DFT results

calcite (CaCO3), (0001) in-plane biaxial strain of -0.8% by r2SCAN -> theoretical E_gap 5.7 eV